r2SCAN meta-GGA run on gamma titanium aluminide, iron atom occupying an aluminum lattice site, 1 out of 16 finished: average DOS within approximately ±0.4 eV of the Fermi level = 0.797 states/eV per atom
HSE06 hybrid DFT run on hexagonal Nb-Ni compound NbNi₂ [P6₃/mmc] finished: average DOS within approximately ±0.4 eV of the Fermi level = 0.979 states/eV per atom
DFT-LDA run on hexagonal magnesium titanium carbide MgTi₂C [P6₃/mmc] finished: average DOS within approximately ±0.4 eV of the Fermi level = 0.791 states/eV per atom
HSE06 hybrid DFT run on Ca2NbPt3Ge4 [C222], In substituting for Ge (site 3 of 3), 1 in 12 finished: average DOS within approximately ±0.4 eV of the Fermi level = 0.357 states/eV per atom
HSE06 hybrid DFT run on trigonal barium iron aluminum oxide Ba₃Fe₂AlO₉ [P3̄m1], strontium atom occupying a barium lattice site (site 2 of 2), 1 out of 9 finished: average DOS within approximately ±0.4 eV of the Fermi level = 0.104 states/eV per atom, spin polarization near E_F = 66.83 %, total magnetic moment per cell = 21 μB, largest local magnetic moment (spin contribution) = 3.965 μB
r2SCAN+SOC run on layered LiMoO₂ [R3̄m], neutral lithium vacancy, supercell of 28 atoms (remark: doubtful: a reported test of magnetic order or of stability may not show what is said of it) finished: average DOS within approximately ±0.4 eV of the Fermi level = 0.335 states/eV per atom
BLYP run on In5Ga3Te8 [I4/mmm], neutral In-on-Te antisite (next to 1 Ga and 5 In), 32-atom cell finished: average DOS within approximately ±0.4 eV of the Fermi level = 0.418 states/eV per atom
AM05 run on A15 V₃Sn, rhodium atom occupying a tin lattice site, 25% Rh-doped finished: average DOS within approximately ±0.4 eV of the Fermi level = 1.271 states/eV per atom
HSE06 hybrid DFT run on monoclinic Y₄Se₃O₂ [C2/m], sulfur atom occupying a selenium lattice site (6-fold site), 1 out of 9 finished: average DOS within approximately ±0.4 eV of the Fermi level = 0.262 states/eV per atom
HSE06 hybrid DFT run on Y2Zn2In [P4/mbm] finished: average DOS within approximately ±0.4 eV of the Fermi level = 0.536 states/eV per atom
r2SCAN+SOC run on trigonal TaSn₃SSe₇ [P3m1] finished: average DOS within approximately ±0.4 eV of the Fermi level = 0.197 states/eV per atom
GGA-PBEsol run on Ti4ZnInO2 [P-6m2], neutral Ti-on-In antisite, 32-atom cell finished: average DOS within approximately ±0.4 eV of the Fermi level = 0.626 states/eV per atom
r2SCAN-L run on AgIn2Ga9 [P4/mmm], neutral Ga vacancy (site 2 of 4), 24-atom cell finished: average DOS within approximately ±0.4 eV of the Fermi level = 0.402 states/eV per atom
OFR2 run on hexagonal niobium platinum oxide Nb₅Pt₃O [P6₃/mcm] finished: average DOS within approximately ±0.4 eV of the Fermi level = 0.740 states/eV per atom
r2SCAN+rVV10 run on hexagonal Ba-Ni-Ga compound BaNi₄Ga₆ [P6̄m2] finished: average DOS within approximately ±0.4 eV of the Fermi level = 0.389 states/eV per atom
HISS run on Zr3SiO [Cmcm] finished: average DOS within approximately ±0.4 eV of the Fermi level = 0.255 states/eV per atom
GGA-PBEsol run on rhombohedral La-Ru-Zn compound La₂RuZn₃ [R3̄m], neutral zinc vacancy, supercell of 24 atoms finished: average DOS within approximately ±0.4 eV of the Fermi level = 0.790 states/eV per atom
r2SCAN meta-GGA run on NbTaW7 [Fmm2] finished: average DOS within approximately ±0.4 eV of the Fermi level = 0.379 states/eV per atom, mixing energy relative to NbW₈ and NbTa₈ in the I4/mmm structure = -34.69 meV atom⁻¹
r2SCAN+D3(BJ) run on Ba3InSb2O9 [P-3m1], Cs substituting for Ba (site 1 of 2), 11.1% Cs finished: average DOS within approximately ±0.4 eV of the Fermi level = 0.040 states/eV per atom
r2SCAN meta-GGA run on orthorhombic Sr-Ca-Au-Ag compound Sr₃CaAu₆Ag₂ [F222] finished: average DOS within approximately ±0.4 eV of the Fermi level = 0.337 states/eV per atom
GGA-PBEsol run on monoclinic Pt-Ni-Cu compound PtNi₂Cu₃ [Cm], neutral nickel-on-platinum antisite defect, supercell of 36 atoms (remark: doubtful: the cells may be in different spin or electronic states, so their differences needn't come from the stated change) finished: average DOS within approximately ±0.4 eV of the Fermi level = 1.173 states/eV per atom, total magnetic moment per cell = 2.569 μB
N12 run on orthorhombic Sr-Pd-Sn compound Sr₂PdSn₃ [Fmmm], platinum atom occupying a palladium lattice site, 1 out of 4 finished: average DOS within approximately ±0.4 eV of the Fermi level = 0.457 states/eV per atom
r2SCAN meta-GGA run on tetragonal Hf₈B₅C₃ [I4/mmm] finished: average DOS within approximately ±0.4 eV of the Fermi level = 0.388 states/eV per atom
GGA-PBEsol run on Ca6NiAs2 [P-62m], neutral Ni-on-As antisite, 27-atom cell finished: average DOS within approximately ±0.4 eV of the Fermi level = 0.540 states/eV per atom